Computed values

Task: estimate the PBEsol result for NaBSiS4 [I-4, no. 82].
Answer: E_f -0.72 eV/atom

Task: estimate the PET-MAD-S 1.6 (machine-learned potential) result for Ti2SSe3 [P-3m1, no. 164] (remark: doubtful: it includes the strain energy of another functional's geometry).
Answer: E_f -1.36 eV/atom

Task: estimate the LDA result for Ti4CuZn [P4/mmm, no. 123] (remark: doubtful: it includes the strain energy of another functional's geometry).
Answer: E_f -0.13 eV/atom

Task: estimate the MS-B86bl result for LiNbS3 [R3c, no. 161].
Answer: E_f -0.86 eV/atom

Q: What does PBEsol give for SrAg2Zn2 [I4/mmm, no. 139]?
A: The E_f is -0.19 eV/atom.

Task: estimate the r2SCAN result for BaMo2O4 [Cmcm, no. 63].
Answer: E_f -2.03 eV/atom

Q: What does LDA give for CsZnAlF6 [P312, no. 149]?
A: The E_f is -3.20 eV/atom.

Task: estimate the LDA result for LiHf2N3 [P-3m1, no. 164] (remark: doubtful: it includes the strain energy of another functional's geometry).
Answer: E_f -2.10 eV/atom

Task: estimate the PBEsol result for KHf2N3 [P-3m1].
Answer: E_f -1.55 eV/atom

Q: What does r2SCAN+SOC give for Ca2Sb [P4/nmm]?
A: The E_f is -0.95 eV/atom.

Q: What does optB86b-vdW give for RbCd4P2Bi [R-3m, no. 166] (remark: doubtful: it includes the strain energy of another functional's geometry)?
A: The E_f is -0.14 eV/atom.

Q: What does HSE06 give for BaPdBiO6 [P312]?
A: The E_f is -0.92 eV/atom.

Q: What does PBEsol give for Ga3AlP2N2 [Pm, no. 6]?
A: The E_f is -0.46 eV/atom.

Task: estimate the LDA result for Ta2W2S7Se [P3m1] (remark: doubtful: it includes the strain energy of another functional's geometry).
Answer: E_f -1.05 eV/atom

Q: What does PBEsol give for Rh2PtSn [P4/mmm, no. 123]?
A: The E_f is -0.33 eV/atom.

Task: estimate the PBEsol result for chalcopyrite zinc germanium arsenide.
Answer: E_f -0.13 eV/atom
As measured, ZnGeAs2 (I-42d) has a formation enthalpy of -73.2 kJ/mol.

Task: estimate the PBEsol+D3(BJ) result for MgHgS2 [I-42d, no. 122].
Answer: E_f -0.93 eV/atom

Task: estimate the PBEsol result for Rh3Ni2 [C2/m, no. 12].
Answer: E_f 0.03 eV/atom

Q: What does optB88-vdW give for ScInSb2S6 [R3m, no. 160] (remark: doubtful: it includes the strain energy of another functional's geometry)?
A: The E_f is -0.87 eV/atom.

Task: estimate the vdW-DF3-opt1 result for Ti3Cu4Si2 [P-62m].
Answer: E_f -0.44 eV/atom

Task: estimate the vdW-DF3-opt2 result for Li5Pd [P-62m].
Answer: E_f -0.19 eV/atom

Q: What does PBEsol give for Cs2PbCl3I [I4mm, no. 107]?
A: The E_f is -1.61 eV/atom.

Task: estimate the LDA+SOC result for SnPbGe7Si [Cm, no. 8] (remark: doubtful: it includes the strain energy of another functional's geometry).
Answer: E_f 0.10 eV/atom

Task: estimate the HSE06 result for In5GaAs2P4 [C2, no. 5].
Answer: E_f -0.36 eV/atom

Q: What does PBEsol give for PbGe3 [Cmcm, no. 63]?
A: The E_f is 0.17 eV/atom.

Q: What does r2SCAN give for ZnCu2GeTeSe3 [Cm]?
A: The E_f is -0.37 eV/atom.

Task: estimate the optB86b-vdW result for Ga3Al2Bi3Sb2 [C2, no. 5] (remark: doubtful: it includes the strain energy of another functional's geometry).
Answer: E_f -0.01 eV/atom

Q: What does PBEsol give for CdZn3Te3Se [Pmm2, no. 25]?
A: The E_f is -0.43 eV/atom.

Q: What does r2SCAN give for Zr4BiAs3Se4 [Cm, no. 8]?
A: The E_f is -1.18 eV/atom.

Task: estimate the r2SCAN+D4 result for In3GaPAs3 [Amm2, no. 38] (remark: doubtful: it includes the strain energy of another functional's geometry).
Answer: E_f -0.36 eV/atom

Task: estimate the r2SCAN+D3(BJ) result for SrAgSi [I-4m2, no. 119].
Answer: E_f -0.36 eV/atom

Task: estimate the PET-OMat-S (machine-learned potential) result for Ta2Zr2GeSi [P4mm, no. 99].
Answer: E_f -0.29 eV/atom